formula, symmetry, method, width of the hyperbolic frequency range [eV], "mean ε2 over 800–2500 nm (interband only, no Drude term)"
Ga2Au2AgCu2, C2/m, r2SCAN meta-GGA, 0.00, 50